Computed values

When an adlayer of atomic F on Si/Ti-terminated C54-TiSi2(131) (axes a < b < c) (1.11 nm² cell) is calculated with r2SCAN+rVV10//rev-vdW-DF2 (remark: not checked against measurements), the average formation energy per adsorbed species at 12.7 per square nanometre, relative to F2 in the gas phase is -4.09 eV. When an adlayer of atomic Al on Al/Rh-terminated RhAl(110) (1.01 nm² cell) is calculated with optB88-vdW//rev-vdW-DF2 (remark: not checked against measurements), the mean formation energy per adsorbate at 1.0 per nm², against Al(s) is -0.64 eV, the mean formation energy per adsorbate at 4.0 per nm², against Al(s) is -0.57 eV, the mean formation energy per adsorbate at 11.9 per nm², against Al(s) is -0.43 eV, the mean formation energy per adsorbate at 13.8 per nm², against Al(s) is -0.39 eV and the mean formation energy per adsorbate at 15.8 per nm², against Al(s) is -0.35 eV. When SiH adsorbed on Ru(10-15) (A = 1.35 nm²) is calculated with rev-vdW-DF2 (remark: at best metastable in rev-vdW-DF2), the E_f per adsorbate at 3.0 nm⁻² (average, referenced to SiH4(g) and H2(g)) is -2.38 eV and the E_f per adsorbate at 14.8 nm⁻² (average, referenced to SiH4(g) and H2(g)) is -1.50 eV. When a layer of adsorbed SiCl on Si-terminated HfSi(210) (lattice parameters b < c < a) (A = 1.07 nm²) is calculated with rev-vdW-DF2 (remark: not checked against measurements; at best metastable in rev-vdW-DF2; lies above a mixture of thinner and denser layers in rev-vdW-DF2), the Ē_f per adsorbate (θ = 7.5 nm⁻², zero of energy: SiH4(g), HCl(g), H2(g)) is -1.24 eV. When an adsorbed layer of CH3O on Si-terminated MnP-type RhSi(011), indexed with b < a < c (A = 1.58 nm²) is calculated with optB88-vdW//rev-vdW-DF2 (remark: not checked against measurements), the Ē_f per adsorbate (θ = 0.6 nm⁻², zero of energy: CH4(g), H2O(g), H2(g)) is -0.30 eV, the Ē_f per adsorbate (θ = 2.5 nm⁻², zero of energy: CH4(g), H2O(g), H2(g)) is -0.31 eV and the Ē_f per adsorbate (θ = 5.1 nm⁻², zero of energy: CH4(g), H2O(g), H2(g)) is -0.33 eV. We ran rev-vdW-DF2 on an adlayer of CHC on Mo(111) (1.2 nm² cell) (remark: lies above a mixture of thinner and denser layers in rev-vdW-DF2) and found that its E_f per adsorbate at 11.6 nm⁻² (average, referenced to CH4(g) and H2(g)) is 2.67 eV. When the (110) facet of CsCl-type RuSi, Ru/Si-terminated, with adsorbed SiH3 (A = 0.97 nm²) is calculated with rev-vdW-DF2 (remark: not checked against measurements), the E_f per adsorbate at 1.0 nm⁻² (average, referenced to SiH4(g) and H2(g)) is -1.34 eV, the E_f per adsorbate at 2.1 nm⁻² (average, referenced to SiH4(g) and H2(g)) is -1.33 eV, the E_f per adsorbate at 3.1 nm⁻² (average, referenced to SiH4(g) and H2(g)) is -1.32 eV, the E_f per adsorbate at 4.1 nm⁻² (average, referenced to SiH4(g) and H2(g)) is -1.33 eV, the E_f per adsorbate at 5.1 nm⁻² (average, referenced to SiH4(g) and H2(g)) is -1.17 eV and the E_f per adsorbate at 6.2 nm⁻² (average, referenced to SiH4(g) and H2(g)) is -1.07 eV. When CN adsorbed on Rh(111) (A = 1.01 nm²) is calculated with r2SCAN+rVV10//rev-vdW-DF2 (remark: the slab's lower magnetic state isn't used), the Ē_f per adsorbate (θ = 9.9 nm⁻², zero of energy: CH4(g), NH3(g), H2(g)) is 3.08 eV, the Ē_f per adsorbate (θ = 10.9 nm⁻², zero of energy: CH4(g), NH3(g), H2(g)) is 3.25 eV, the Ē_f per adsorbate (θ = 12.9 nm⁻², zero of energy: CH4(g), NH3(g), H2(g)) is 3.54 eV and the Ē_f per adsorbate (θ = 15.9 nm⁻², zero of energy: CH4(g), NH3(g), H2(g)) is 3.99 eV. We ran r2SCAN+rVV10//rev-vdW-DF2 on Me-amd/NiAl(110) (Al/Ni-terminated) (0.94 nm² cell, Me-amd: N,N'-dimethylacetamidinate) (remark: not checked against measurements; the surface itself rearranges; a forced packing, past saturation) and found that its Ē_f per adsorbate (θ = 5.3 nm⁻², zero of energy: CH4(g), NH3(g), H2(g)) is 5.68 eV. When Br adatom layer on the Si-terminated (112) face of tetragonal-phase MoSi2 (A = 1.24 nm²) is calculated with RPBE//rev-vdW-DF2 (remark: not checked against measurements; the surface itself rearranges), the average formation energy per adsorbed species at 6.5 per square nanometre, relative to Br2 in the gas phase is -1.32 eV, the average formation energy per adsorbed species at 8.1 per square nanometre, relative to Br2 in the gas phase is -1.08 eV and the average formation energy per adsorbed species at 9.7 per square nanometre, relative to Br2 in the gas phase is -0.83 eV. We ran r2SCAN+rVV10//rev-vdW-DF2 on Al(CH3) adsorbed on Cu(111) (A = 0.9 nm²) (remark: not checked against measurements) and found that its adlayer formation energy per adsorbate at 1.1/nm², with bulk Al, gaseous CH4 and gaseous H2 as reference states is -0.14 eV, its adlayer formation energy per adsorbate at 4.4/nm², with bulk Al, gaseous CH4 and gaseous H2 as reference states is -0.22 eV, its adlayer formation energy per adsorbate at 6.7/nm², with bulk Al, gaseous CH4 and gaseous H2 as reference states is -0.25 eV, its adlayer formation energy per adsorbate at 7.8/nm², with bulk Al, gaseous CH4 and gaseous H2 as reference states is -0.22 eV, its adlayer formation energy per adsorbate at 8.9/nm², with bulk Al, gaseous CH4 and gaseous H2 as reference states is -0.07 eV and its adlayer formation energy per adsorbate at 10.0/nm², with bulk Al, gaseous CH4 and gaseous H2 as reference states is -0.01 eV. We ran RPBE//rev-vdW-DF2 on Co/Si-terminated CoSi(100) bearing a Cp adlayer (A = 1.17 nm²) (remark: not checked against measurements) and found that its E_f per adsorbate at 0.9 nm⁻² (average, referenced to CH4(g) and H2(g)) is 6.36 eV, its E_f per adsorbate at 1.7 nm⁻² (average, referenced to CH4(g) and H2(g)) is 6.42 eV, its E_f per adsorbate at 2.6 nm⁻² (average, referenced to CH4(g) and H2(g)) is 6.60 eV, its E_f per adsorbate at 3.4 nm⁻² (average, referenced to CH4(g) and H2(g)) is 6.87 eV, its E_f per adsorbate at 4.3 nm⁻² (average, referenced to CH4(g) and H2(g)) is 7.18 eV and its E_f per adsorbate at 5.1 nm⁻² (average, referenced to CH4(g) and H2(g)) is 7.60 eV.